DFT results

At the DFT-r2SCAN level, the (101) surface of Rb2HgH4 (space group P21/m) shows a surface energy γ of 0.14 J/m2.
At the DFT-r2SCAN level, CoAlO₃ (space group P2₁/c, #14) shows a magnetic moment of 0.00 μ_B/atom.
At the DFT-r2SCAN level, a neutral Cu vacancy in Sc2Cu2Ag (space group I4/mmm) shows a change in total cell magnetization due to one vacancy of 0.00 μB.
According to DFT-r2SCAN, Ti₄WGe₅Sb₅ (space group P4/nmm, #129) has a density ρ of 8.00 g/cm^3, an energy above the convex hull of competing phases of 55 meV/atom, an E_coh of 4.23 eV per atom and a density of states at the Fermi level of 0.30 per eV per atom.
According to DFT-PBEsol, MgPdIn (space group F-43m, #216) has a density ρ of 6.55 g/cm^3, an energy above the convex hull of competing phases of 70 meV/atom and a density of states at the Fermi level of 0.46 per eV per atom.
According to DFT-r2SCAN, Ti₃Au₂B₄ (space group P-3m1, #164) has a modulus of elasticity in shear of 112 GPa and a Young's modulus of elasticity of 281 GPa.
At the HSE06, as a correction to r2SCAN+rVV10 level, the (01-12) surface of BeCO₃ (beryllium carbonate) (space group P3₁21, #152) shows a HSE06-calculated ionization energy (IE) of 9.16 eV and an electron affinity (EA) from the HSE06 hybrid functional of 1.10 eV.
According to DFT-HSE06, Y3AlC3 (space group P63/m) has a calculated lowest direct bandgap of 1.14 eV and a calculated SOC-corrected band gap of 0.79 eV.
According to r2SCAN+rVV10, Bi₄TeS₅ (space group P2/m, #10) has an incompressibility of 34 GPa.
According to DFT-HSE06, AlCrO₃ (space group R3c, #161) has a magnetic moment of 0.60 μ_B/atom.
At the DFT-r2SCAN level, interstitial H in Al₃O₃(BO₃) (space group Pm, #6) shows an E_bind (single H interstitial) of -2.21 eV, a relaxation volume of one H interstitial of 0.2 Å3 and a ΔM_tot of the cell on adding one H atom of 1 μB.
At the r2SCAN+rVV10 level, BaSrCuScO₃Te (space group P4/nmm, #129) shows a density ρ of 5.92 g/cm^3, an energy above the convex hull of competing phases of 32 meV/atom and an E_coh of 5.60 eV per atom.
According to DFT-r2SCAN, Ca6ZrO8 (space group Fm-3m) has a density ρ of 3.51 g/cm^3, an energy above the convex hull of competing phases of 16 meV/atom and an E_coh of 6.06 eV per atom.
At the DFT-r2SCAN level, the alpha-tin tungstate (010) surface shows a VBM depth below vacuum of 5.27 eV.
According to DFT-r2SCAN, Tm₆ZnSb₂ (space group P-62m, #189) (remark: 4f moments left out) has a magnetic moment of 0.59 μ_B/atom.
At the DFT-r2SCAN level, YAuGe (space group P6₃mc, #186) shows a formation energy from the elements of -0.92 eV per atom.